Relaxed structures from a DFT study of Pd at the coincidence interface of Cu(111) with Ta-terminated rock-salt TaN(111)

They can include metastable forms and reference structures, such as a clean host or a free molecule. Learned potentials proposed many of the starting structures, and made any amorphous part.

A periodic cell (Cu90N27PdTa36), relaxed in r2SCAN with the first 31 atoms held:
154
Lattice="8.849 2.1896 0 -6.3207 6.5687 0 -0.1344 -0.0832 24.7872" pbc="T T T"
N 7.215 2.768 20.003
N 2.068 4.055 20.027
N 5.17 4.877 20.002
N -0.067 6.263 20.035
N 3.069 7.155 19.972
N 1.239 1.227 20.11
N 4.241 1.917 20.127
N -2.952 5.534 20.111
N -0.879 3.367 20.163
Ta 1.726 5.855 21.244
Ta 2.958 0.715 21.276
Ta 5.993 1.456 21.348
Ta 3.802 3.659 21.331
Ta 0.859 2.966 21.392
Ta -4.254 4.325 21.374
Ta -1.238 5.134 21.383
Ta -6.3 6.526 21.372
Ta -2.135 2.138 21.494
Cu 2.815 2.217 23.488
Cu 1.881 4.418 23.471
Cu -4.516 6.466 23.514
Cu 0.386 6.465 23.469
Cu 2.893 6.743 23.49
Cu -1.986 6.762 23.5
Cu 0.352 1.827 23.629
Cu 7.64 2.165 23.6
Cu 5.226 2.514 23.591
Cu -0.539 4.129 23.614
Cu -2.955 4.54 23.603
Cu 4.375 4.782 23.573
Cu -2.065 2.259 23.967
Cu 3.158 3.785 0.806
Cu -0.688 5.913 0.816
Cu 1.842 5.954 0.796
Cu 3.067 8.181 0.817
Cu 1.87 1.546 0.888
Cu 4.339 1.585 0.879
Cu 0.665 3.695 0.905
Cu -3.188 5.991 0.891
Cu 4.392 6.058 0.879
Cu 0.479 8.112 0.89
Cu -0.682 1.529 1.033
Cu -1.908 3.809 1.037
Cu 5.594 3.791 1.015
Cu -4.489 5.248 2.948
Cu 0.578 5.22 2.907
Cu 3.1 5.224 2.893
Cu 1.834 7.409 2.896
Cu 0.603 0.833 2.99
Cu 3.109 0.844 2.995
Cu -0.663 3.035 3.008
Cu 1.871 3.023 2.961
Cu 4.348 3.02 2.985
Cu 6.881 3.012 3.001
Cu 5.616 5.247 3
Cu -1.955 5.252 3.003
Cu -0.71 7.392 2.958
Cu -1.963 2.299 5.019
Cu 0.587 2.294 5.038
Cu 5.618 2.28 5.036
Cu 8.16 2.277 5.008
Cu -3.236 4.505 5.041
Cu -0.685 4.499 5.028
Cu 1.837 4.486 4.994
Cu 4.342 4.49 5.012
Cu 0.572 6.664 4.992
Cu 3.089 6.668 4.981
Cu 3.102 2.291 5.078
Cu -4.48 6.675 5.068
Cu -1.962 6.679 5.087
Cu -0.707 1.546 7.034
Cu -1.965 3.776 7.05
Cu 5.589 3.752 7.039
Cu 1.841 1.566 7.144
Cu 0.586 3.762 7.072
Cu 3.073 3.76 7.113
Cu 1.825 5.926 7.082
Cu 4.328 5.946 7.073
Cu -0.682 5.951 7.119
Cu 0.571 8.091 7.062
Cu 3.091 8.08 7.074
Cu 4.367 1.56 7.169
Cu -3.236 5.944 7.172
Cu -0.678 3.033 9.024
Cu 6.787 2.964 9.015
Cu 5.607 5.239 9.037
Pd 0.523 0.727 9.207
Cu 4.278 3.081 9.183
Cu -1.881 5.236 9.18
Cu 0.589 5.198 9.204
Cu 3.073 5.226 9.212
Cu 1.78 7.317 9.2
Cu 3.124 0.831 9.268
Cu 1.786 3.034 9.257
Cu -4.443 5.131 9.271
Cu -0.692 7.424 9.263
Cu -1.952 2.247 10.852
Cu 7.719 2.171 11.274
Cu 5.34 2.572 11.297
Cu -0.412 4.184 11.257
Cu -2.812 4.522 11.283
Cu 4.476 4.864 11.286
Cu 0.438 1.931 11.37
Cu 2.923 2.296 11.359
Cu 2.005 4.501 11.401
Cu -4.374 6.521 11.372
Cu 0.486 6.5 11.398
Cu -1.883 6.798 11.373
Cu 2.993 6.82 11.391
Ta -1.944 2.363 13.323
Ta 0.21 0.159 13.463
Ta 5.999 1.518 13.537
Ta 3.906 3.704 13.525
Ta -4.088 4.545 13.488
Ta -1.14 5.263 13.514
Ta 3.104 0.875 13.56
Ta 1.021 3.079 13.554
Ta 1.82 5.95 13.683
N 5.693 3.343 14.651
N 1.45 7.806 14.715
N -0.334 1.829 14.755
N -2.396 3.973 14.757
N 3.648 5.477 14.759
N -4.493 6.202 14.812
N 2.628 2.493 14.948
N 0.399 4.637 14.916
N -1.615 6.887 14.942
Ta 2.25 4.333 15.986
Ta 0.217 6.485 16.001
Ta 7.245 2.804 16.141
Ta 5.234 4.924 16.146
Ta 3.052 7.154 16.139
Ta 1.242 1.198 16.191
Ta 4.473 2.169 16.155
Ta -0.876 3.366 16.206
Ta -2.948 5.56 16.199
N 3.107 0.869 17.185
N 1.021 3.051 17.264
N -1.104 5.269 17.26
N 3.757 3.787 17.441
N 1.737 5.873 17.499
N -0.286 7.969 17.48
N -0.028 -0.031 17.601
N -4.234 4.333 17.586
N -2.107 2.152 17.676
Ta -0.27 1.842 18.713
Ta 2.551 2.359 18.701
Ta 5.401 3.086 18.705
Ta -2.369 4.009 18.707
Ta 0.352 4.538 18.703
Ta -4.468 6.223 18.664
Ta -1.756 6.8 18.706
Ta 3.379 5.323 18.888
Ta 1.251 7.529 18.904

A periodic cell (Cu90N27PdTa36), relaxed in r2SCAN with the first 31 atoms held:
154
Lattice="8.849 2.1896 0 -6.3207 6.5687 0 -0.1344 -0.0832 24.7872" pbc="T T T"
N 7.215 2.768 20.003
N 2.068 4.055 20.027
N 5.17 4.877 20.002
N -0.067 6.263 20.035
N 3.069 7.155 19.972
N 1.239 1.227 20.11
N 4.241 1.917 20.127
N -2.952 5.534 20.111
N -0.879 3.367 20.163
Ta 1.726 5.855 21.244
Ta 2.958 0.715 21.276
Ta 5.993 1.456 21.348
Ta 3.802 3.659 21.331
Ta 0.859 2.966 21.392
Ta -4.254 4.325 21.374
Ta -1.238 5.134 21.383
Ta -6.3 6.526 21.372
Ta -2.135 2.138 21.494
Cu 2.815 2.217 23.488
Cu 1.881 4.418 23.471
Cu -4.516 6.466 23.514
Cu 0.386 6.465 23.469
Cu 2.893 6.743 23.49
Cu -1.986 6.762 23.5
Cu 0.352 1.827 23.629
Cu 7.64 2.165 23.6
Cu 5.226 2.514 23.591
Cu -0.539 4.129 23.614
Cu -2.955 4.54 23.603
Cu 4.375 4.782 23.573
Cu -2.065 2.259 23.967
Cu 3.166 3.797 0.808
Cu -0.678 5.926 0.816
Cu -5.775 6.005 0.816
Cu 1.852 5.967 0.797
Cu 1.877 1.56 0.89
Cu 4.348 1.597 0.881
Cu 0.674 3.709 0.905
Cu -3.179 6.006 0.887
Cu 4.403 6.073 0.875
Cu 0.488 8.125 0.894
Cu -0.674 1.543 1.036
Cu -1.898 3.821 1.034
Cu 5.601 3.803 1.017
Cu 0.595 5.243 2.905
Cu 3.118 5.249 2.893
Cu -4.473 5.271 2.945
Cu 1.851 7.431 2.898
Cu 0.616 0.856 2.994
Cu 3.122 0.868 2.995
Cu 1.885 3.047 2.963
Cu 4.362 3.042 2.99
Cu 6.895 3.033 3.005
Cu -0.648 3.057 3.007
Cu -1.939 5.276 2.995
Cu 5.631 5.267 3
Cu -0.694 7.415 2.96
Cu -1.94 2.327 5.02
Cu 0.608 2.326 5.042
Cu 5.635 2.312 5.043
Cu 8.181 2.307 5.014
Cu -3.211 4.536 5.033
Cu -0.663 4.531 5.021
Cu 1.862 4.522 4.993
Cu 4.364 4.52 5.017
Cu 0.595 6.697 4.991
Cu 3.113 6.707 4.984
Cu 3.12 2.323 5.084
Cu -4.46 6.709 5.07
Cu -1.94 6.713 5.081
Cu -0.669 1.572 7.04
Cu -1.934 3.807 7.043
Cu 5.618 3.791 7.049
Cu 0.619 3.81 7.065
Cu 3.101 3.799 7.123
Cu -5.726 5.961 7.1
Cu -0.656 5.991 7.107
Cu 1.863 5.982 7.077
Cu 4.357 5.993 7.063
Cu 0.592 8.132 7.066
Cu 1.855 1.602 7.163
Cu 4.385 1.6 7.175
Cu -3.203 5.982 7.157
Cu -0.629 3.033 8.994
Cu 6.859 3.019 9.017
Cu 5.626 5.299 9.03
Cu 0.566 0.79 9.167
Cu 4.317 3.119 9.196
Cu -4.447 5.223 9.228
Cu -1.854 5.275 9.165
Cu 0.647 5.277 9.167
Cu 3.114 5.279 9.205
Cu 1.851 7.42 9.186
Cu 3.12 0.867 9.261
Cu 1.811 3.058 9.259
Cu -0.659 7.471 9.257
Cu -1.93 2.326 10.848
Cu 7.808 2.259 11.226
Cu -2.924 4.592 11.242
Cu 0.491 1.945 11.285
Cu 5.425 2.589 11.297
Pd -0.387 4.288 11.28
Cu 4.514 4.842 11.287
Cu -4.398 6.577 11.343
Cu 2.986 2.311 11.351
Cu 2.096 4.531 11.4
Cu 0.558 6.647 11.385
Cu -1.857 6.814 11.363
Cu 3.047 6.831 11.383
Ta -1.99 2.306 13.33
Ta 0.193 0.144 13.463
Ta 5.982 1.506 13.544
Ta 1.022 3.052 13.534
Ta 3.895 3.693 13.527
Ta -4.113 4.523 13.504
Ta -1.18 5.26 13.523
Ta 3.09 0.861 13.552
Ta 1.796 5.932 13.68
N -0.344 1.823 14.74
N 5.665 3.318 14.685
N -2.406 3.955 14.749
N 1.434 7.796 14.729
N 3.626 5.458 14.783
N -4.507 6.196 14.807
N 2.622 2.485 14.944
N 0.369 4.609 14.878
N -1.629 6.89 14.949
Ta 2.21 4.327 15.978
Ta 0.214 6.452 15.993
Ta 7.251 2.808 16.149
Ta 3.05 7.158 16.141
Ta 1.225 1.196 16.179
Ta 4.459 2.155 16.179
Ta -0.884 3.359 16.198
Ta 5.24 4.93 16.154
Ta -2.957 5.555 16.192
N 3.086 0.859 17.184
N 1.013 3.043 17.266
N -1.113 5.262 17.257
N 3.748 3.798 17.425
N 1.736 5.872 17.499
N -0.275 7.959 17.468
N -0.025 -0.034 17.604
N -4.236 4.335 17.586
N -2.11 2.152 17.684
Ta -0.271 1.839 18.714
Ta 2.557 2.364 18.698
Ta 5.394 3.081 18.695
Ta -2.37 4.009 18.709
Ta 0.349 4.538 18.7
Ta -4.466 6.222 18.668
Ta -1.753 6.805 18.701
Ta 3.379 5.317 18.884
Ta 1.249 7.529 18.905

A slab (Cu91N27PdTa36), relaxed in r2SCAN with the first 31 atoms held:
155
Lattice="8.849 2.1896 0 -6.3207 6.5687 0 0 0 35.55" pbc="T T F"
N 3.069 7.155 13.028
N 7.215 2.768 13.059
N 2.068 4.055 13.083
N 5.17 4.877 13.058
N -0.067 6.263 13.091
N 1.239 1.227 13.166
N 4.241 1.917 13.184
N -0.879 3.367 13.219
N -2.952 5.534 13.167
Ta 1.726 5.855 14.301
Ta -3.363 7.284 14.332
Ta 0.859 2.966 14.448
Ta 3.802 3.659 14.387
Ta -1.238 5.134 14.439
Ta 4.595 6.515 14.43
Ta -0.328 8.025 14.405
Ta 2.549 8.716 14.428
Ta 6.714 4.328 14.551
Cu 2.815 2.217 16.544
Cu 1.881 4.418 16.527
Cu 0.386 6.465 16.525
Cu 2.893 6.743 16.546
Cu 5.226 2.514 16.648
Cu 4.375 4.782 16.629
Cu -4.516 6.466 16.57
Cu -1.986 6.762 16.557
Cu 0.352 1.827 16.685
Cu 7.64 2.165 16.657
Cu -0.539 4.129 16.67
Cu -2.955 4.54 16.66
Cu -2.065 2.259 17.023
Pd -0.27 1.841 4.611
Ta 0.179 0.094 6.493
Ta -2.011 2.335 6.471
Ta 3.097 0.864 6.593
Ta 5.963 1.527 6.603
Ta 1.012 3.031 6.551
Ta 3.895 3.741 6.623
Ta -4.097 4.519 6.577
Ta -1.144 5.257 6.596
Ta 1.829 5.967 6.781
N -0.331 1.812 7.795
N 5.637 3.301 7.783
N 1.398 7.853 7.833
N -2.419 3.972 7.856
N 0.341 4.539 7.946
N 3.687 5.458 7.891
N -4.503 6.209 7.862
N 2.617 2.482 7.971
N -1.638 6.893 7.97
Ta 2.199 4.327 8.981
Ta 0.199 6.428 8.988
Ta 1.215 1.212 9.229
Ta 7.256 2.846 9.23
Ta 3.039 7.147 9.164
Ta 4.438 2.149 9.257
Ta -0.884 3.351 9.274
Ta 5.256 4.902 9.258
Ta -2.954 5.563 9.268
N 3.068 0.859 10.243
N 1.022 3.055 10.321
N -1.1 5.264 10.318
N 3.722 3.795 10.461
N 1.732 5.876 10.505
N -0.265 7.955 10.488
N 4.608 6.539 10.619
N 2.52 8.716 10.64
N 6.739 4.342 10.792
Ta 5.381 3.081 11.744
Ta -4.455 6.223 11.731
Ta -0.27 1.838 11.77
Ta 2.563 2.369 11.753
Ta -2.373 4.014 11.765
Ta 0.361 4.543 11.759
Ta -1.746 6.815 11.754
Ta 3.381 5.318 11.914
Ta 1.244 7.535 11.945
Cu 1.717 5.873 18.647
Cu 1.74 1.468 18.728
Cu 4.214 1.505 18.72
Cu 3.031 3.704 18.651
Cu -0.814 5.833 18.662
Cu -3.315 5.911 18.729
Cu 4.268 5.973 18.725
Cu 0.358 8.032 18.739
Cu 2.941 8.098 18.665
Cu 0.535 3.618 18.751
Cu -0.81 1.45 18.879
Cu -2.034 3.727 18.881
Cu 5.47 3.708 18.862
Cu 2.981 5.144 20.748
Cu 0.477 0.754 20.833
Cu 2.984 0.765 20.818
Cu 1.741 2.947 20.801
Cu 4.226 2.943 20.827
Cu 0.455 5.144 20.759
Cu -4.607 5.163 20.791
Cu -2.075 5.171 20.839
Cu -0.827 7.319 20.797
Cu 1.717 7.331 20.754
Cu 6.763 2.936 20.857
Cu -0.79 2.955 20.861
Cu 5.499 5.16 20.854
Cu 1.714 4.411 22.845
Cu 0.454 6.599 22.846
Cu 2.979 6.593 22.84
Cu -2.077 2.217 22.899
Cu 0.459 2.215 22.889
Cu 2.976 2.215 22.89
Cu 5.5 2.213 22.886
Cu 8.043 2.208 22.875
Cu -3.343 4.415 22.887
Cu -0.808 4.417 22.881
Cu 4.233 4.407 22.874
Cu -4.599 6.592 22.887
Cu -2.077 6.605 22.892
Cu -0.814 1.484 24.945
Cu -2.078 3.681 24.946
Cu 0.45 3.679 24.934
Cu 2.971 3.68 24.935
Cu 5.5 3.679 24.944
Cu -0.811 5.872 24.937
Cu 1.713 5.868 24.917
Cu 4.239 5.868 24.932
Cu 2.979 8.05 24.935
Cu 0.449 8.056 24.933
Cu 1.713 1.485 24.951
Cu 4.239 1.491 24.953
Cu -3.341 5.868 24.952
Cu 0.447 0.747 27
Cu 2.974 0.751 27.007
Cu -0.817 2.94 26.996
Cu 1.708 2.941 26.998
Cu 4.234 2.943 27
Cu 6.764 2.941 26.996
Cu -4.61 5.129 26.999
Cu -2.078 5.133 27.001
Cu 0.448 5.131 26.99
Cu 2.972 5.132 26.99
Cu 5.501 5.133 26.997
Cu -0.816 7.322 26.999
Cu 1.71 7.319 26.99
Cu -2.083 2.209 29.037
Cu 0.445 2.207 29.039
Cu 2.973 2.209 29.044
Cu 5.501 2.21 29.039
Cu 8.03 2.207 29.037
Cu -3.345 4.399 29.04
Cu -0.816 4.398 29.038
Cu 1.709 4.398 29.036
Cu 4.237 4.4 29.038
Cu -4.611 6.586 29.044
Cu -2.08 6.588 29.044
Cu 0.447 6.587 29.036
Cu 2.973 6.587 29.035

A slab (Cu91N27PdTa36), relaxed in r2SCAN with the first 31 atoms held:
155
Lattice="8.849 2.1896 0 -6.3207 6.5687 0 0 0 35.55" pbc="T T F"
N 3.069 7.155 13.028
N 7.215 2.768 13.059
N 2.068 4.055 13.083
N 5.17 4.877 13.058
N -0.067 6.263 13.091
N 1.239 1.227 13.166
N 4.241 1.917 13.184
N -0.879 3.367 13.219
N -2.952 5.534 13.167
Ta 1.726 5.855 14.301
Ta -3.363 7.284 14.332
Ta 0.859 2.966 14.448
Ta 3.802 3.659 14.387
Ta -1.238 5.134 14.439
Ta 4.595 6.515 14.43
Ta -0.328 8.025 14.405
Ta 2.549 8.716 14.428
Ta 6.714 4.328 14.551
Cu 2.815 2.217 16.544
Cu 1.881 4.418 16.527
Cu 0.386 6.465 16.525
Cu 2.893 6.743 16.546
Cu 5.226 2.514 16.648
Cu 4.375 4.782 16.629
Cu -4.516 6.466 16.57
Cu -1.986 6.762 16.557
Cu 0.352 1.827 16.685
Cu 7.64 2.165 16.657
Cu -0.539 4.129 16.67
Cu -2.955 4.54 16.66
Cu -2.065 2.259 17.023
Pd 1.385 7.573 4.668
Ta 0.209 0.148 6.449
Ta -1.928 2.372 6.476
Ta -4.012 4.517 6.494
Ta 3.125 0.866 6.602
Ta 6.015 1.536 6.56
Ta 1.019 3.043 6.623
Ta -1.106 5.231 6.604
Ta 3.937 3.759 6.69
Ta 1.833 5.933 6.661
N 5.73 3.307 7.746
N 1.478 7.814 7.748
N -0.293 1.808 7.835
N 3.633 5.589 7.831
N -4.49 6.197 7.829
N -2.39 3.982 7.852
N 2.603 2.419 7.992
N 0.459 4.613 7.962
N -1.607 6.886 7.981
Ta 2.313 4.271 9.015
Ta 0.239 6.475 9.01
Ta 1.24 1.168 9.247
Ta 4.451 2.163 9.212
Ta 7.281 2.792 9.209
Ta 5.209 4.899 9.212
Ta 3.057 7.198 9.205
Ta -0.861 3.359 9.286
Ta -2.953 5.572 9.252
N 3.109 0.866 10.247
N 1.035 3.048 10.307
N -1.093 5.269 10.301
N 3.75 3.773 10.52
N 1.752 5.859 10.514
N -0.282 7.955 10.493
N 4.628 6.514 10.633
N 6.733 4.353 10.724
N 2.5 8.734 10.705
Ta 5.413 3.075 11.749
Ta -4.467 6.214 11.72
Ta -0.274 1.846 11.769
Ta 2.544 2.355 11.759
Ta -2.357 4.016 11.764
Ta 0.36 4.545 11.755
Ta -1.742 6.799 11.756
Ta 3.378 5.329 11.94
Ta 1.241 7.527 11.935
Cu 1.717 5.873 18.647
Cu 1.74 1.467 18.728
Cu 4.214 1.505 18.72
Cu 3.03 3.704 18.651
Cu -0.814 5.833 18.661
Cu -3.315 5.91 18.729
Cu 4.267 5.973 18.725
Cu 0.358 8.031 18.738
Cu 2.94 8.098 18.665
Cu 0.535 3.618 18.751
Cu -0.81 1.45 18.879
Cu -2.035 3.727 18.881
Cu 5.469 3.708 18.862
Cu 2.98 5.144 20.748
Cu 0.476 0.754 20.833
Cu 2.984 0.765 20.818
Cu 1.741 2.947 20.801
Cu 4.226 2.943 20.826
Cu 0.455 5.144 20.76
Cu -4.607 5.162 20.791
Cu -2.075 5.171 20.839
Cu -0.827 7.319 20.797
Cu 1.716 7.33 20.754
Cu 6.763 2.935 20.857
Cu -0.79 2.955 20.861
Cu 5.499 5.16 20.854
Cu 1.713 4.41 22.845
Cu 0.453 6.598 22.846
Cu 2.978 6.592 22.84
Cu -2.077 2.217 22.899
Cu 0.459 2.214 22.889
Cu 2.975 2.214 22.889
Cu 5.5 2.212 22.886
Cu 8.043 2.207 22.875
Cu -3.343 4.414 22.887
Cu -0.809 4.417 22.881
Cu 4.232 4.406 22.874
Cu -4.6 6.591 22.887
Cu -2.078 6.604 22.893
Cu -0.815 1.483 24.946
Cu -2.079 3.68 24.946
Cu 0.45 3.678 24.934
Cu 2.97 3.679 24.936
Cu 5.499 3.678 24.944
Cu -0.812 5.872 24.937
Cu 1.712 5.867 24.918
Cu 4.238 5.868 24.932
Cu 2.978 8.049 24.935
Cu 0.448 8.055 24.933
Cu 1.712 1.484 24.951
Cu 4.239 1.49 24.953
Cu -3.342 5.868 24.952
Cu 0.446 0.746 27
Cu 2.974 0.75 27.008
Cu -0.818 2.939 26.996
Cu 1.707 2.94 26.998
Cu 4.233 2.942 27.001
Cu 6.764 2.94 26.996
Cu -4.611 5.128 26.999
Cu -2.079 5.132 27.001
Cu 0.447 5.131 26.99
Cu 2.971 5.131 26.99
Cu 5.5 5.132 26.997
Cu -0.817 7.321 26.999
Cu 1.709 7.318 26.99
Cu -2.084 2.208 29.037
Cu 0.444 2.206 29.039
Cu 2.972 2.208 29.044
Cu 5.501 2.209 29.039
Cu 8.029 2.206 29.037
Cu -3.346 4.398 29.04
Cu -0.817 4.397 29.038
Cu 1.709 4.397 29.035
Cu 4.236 4.399 29.038
Cu -4.612 6.585 29.044
Cu -2.082 6.588 29.044
Cu 0.446 6.586 29.036
Cu 2.973 6.586 29.036

A slab (Cu91N27PdTa36), relaxed in r2SCAN with the first 31 atoms held:
155
Lattice="8.849 2.1896 0 -6.3207 6.5687 0 0 0 35.55" pbc="T T F"
N 3.069 7.155 13.028
N 7.215 2.768 13.059
N 2.068 4.055 13.083
N 5.17 4.877 13.058
N -0.067 6.263 13.091
N 1.239 1.227 13.166
N 4.241 1.917 13.184
N -0.879 3.367 13.219
N -2.952 5.534 13.167
Ta 1.726 5.855 14.301
Ta -3.363 7.284 14.332
Ta 0.859 2.966 14.448
Ta 3.802 3.659 14.387
Ta -1.238 5.134 14.439
Ta 4.595 6.515 14.43
Ta -0.328 8.025 14.405
Ta 2.549 8.716 14.428
Ta 6.714 4.328 14.551
Cu 2.815 2.217 16.544
Cu 1.881 4.418 16.527
Cu 0.386 6.465 16.525
Cu 2.893 6.743 16.546
Cu 5.226 2.514 16.648
Cu 4.375 4.782 16.629
Cu -4.516 6.466 16.57
Cu -1.986 6.762 16.557
Cu 0.352 1.827 16.685
Cu 7.64 2.165 16.657
Cu -0.539 4.129 16.67
Cu -2.955 4.54 16.66
Cu -2.065 2.259 17.023
Pd -4.417 6.268 4.597
Ta 0.141 0.123 6.473
Ta 3.135 0.891 6.546
Ta -1.964 2.312 6.519
Ta -4.072 4.494 6.477
Ta 6.012 1.56 6.617
Ta 1 3.042 6.592
Ta 3.915 3.743 6.619
Ta -1.118 5.243 6.594
Ta 1.84 5.971 6.765
N -0.324 1.802 7.828
N 5.639 3.3 7.791
N -2.409 3.97 7.831
N -4.491 6.205 7.764
N 0.337 4.526 7.947
N 3.686 5.481 7.877
N 1.423 7.832 7.866
N 2.629 2.475 7.968
N -1.619 6.894 7.968
Ta 2.21 4.323 8.973
Ta 0.213 6.405 8.977
Ta 1.242 1.171 9.197
Ta 7.25 2.841 9.246
Ta 5.253 4.922 9.246
Ta -2.977 5.564 9.201
Ta 3.103 7.186 9.181
Ta 4.441 2.143 9.264
Ta -0.886 3.348 9.283
N 3.079 0.843 10.236
N 1.028 3.034 10.302
N -1.121 5.268 10.301
N 3.732 3.803 10.461
N 1.749 5.881 10.504
N -0.258 7.939 10.474
N 4.63 6.537 10.646
N 2.516 8.733 10.655
N 6.736 4.347 10.789
Ta 2.559 2.371 11.745
Ta 5.394 3.07 11.74
Ta 0.36 4.542 11.748
Ta -4.454 6.232 11.734
Ta -1.736 6.815 11.746
Ta -0.265 1.853 11.773
Ta -2.353 4.016 11.769
Ta 3.381 5.315 11.925
Ta 1.24 7.535 11.936
Cu 1.717 5.872 18.647
Cu 1.74 1.467 18.728
Cu 4.214 1.504 18.72
Cu 3.03 3.703 18.651
Cu -0.814 5.832 18.662
Cu -3.315 5.91 18.729
Cu 4.267 5.972 18.725
Cu 0.358 8.03 18.738
Cu 2.94 8.097 18.665
Cu 0.534 3.617 18.751
Cu -0.81 1.449 18.879
Cu -2.034 3.726 18.881
Cu 5.469 3.707 18.862
Cu 2.98 5.142 20.748
Cu 0.476 0.753 20.833
Cu 2.983 0.764 20.818
Cu 1.74 2.945 20.801
Cu 4.226 2.941 20.827
Cu 0.454 5.142 20.759
Cu -4.608 5.16 20.791
Cu -2.075 5.169 20.84
Cu -0.827 7.317 20.797
Cu 1.716 7.329 20.755
Cu 6.763 2.934 20.857
Cu -0.791 2.953 20.861
Cu 5.499 5.159 20.854
Cu 1.713 4.408 22.845
Cu 0.453 6.596 22.846
Cu 2.978 6.59 22.84
Cu -2.078 2.215 22.899
Cu 0.458 2.212 22.889
Cu 2.975 2.212 22.89
Cu 5.5 2.211 22.886
Cu 8.042 2.205 22.875
Cu -3.344 4.412 22.887
Cu -0.809 4.415 22.881
Cu 4.232 4.404 22.874
Cu -4.6 6.589 22.887
Cu -2.078 6.602 22.893
Cu -0.815 1.48 24.945
Cu -2.079 3.678 24.946
Cu 0.449 3.676 24.935
Cu 2.97 3.677 24.936
Cu 5.499 3.676 24.945
Cu -0.812 5.869 24.937
Cu 1.712 5.865 24.918
Cu 4.237 5.865 24.933
Cu 2.978 8.047 24.935
Cu 0.448 8.053 24.933
Cu 1.712 1.482 24.951
Cu 4.238 1.488 24.953
Cu -3.342 5.865 24.952
Cu 0.445 0.743 27
Cu 2.973 0.747 27.008
Cu -0.818 2.936 26.996
Cu 1.707 2.937 26.998
Cu 4.232 2.939 27.001
Cu 6.763 2.937 26.996
Cu -4.612 5.125 26.999
Cu -2.079 5.129 27.001
Cu 0.447 5.128 26.99
Cu 2.97 5.128 26.99
Cu 5.5 5.129 26.997
Cu -0.818 7.318 26.999
Cu 1.708 7.315 26.99
Cu -2.085 2.205 29.037
Cu 0.443 2.203 29.039
Cu 2.971 2.205 29.044
Cu 5.5 2.206 29.039
Cu 8.028 2.203 29.037
Cu -3.347 4.395 29.04
Cu -0.818 4.394 29.038
Cu 1.708 4.394 29.036
Cu 4.236 4.396 29.038
Cu -4.612 6.582 29.044
Cu -2.082 6.584 29.044
Cu 0.446 6.583 29.036
Cu 2.972 6.583 29.036
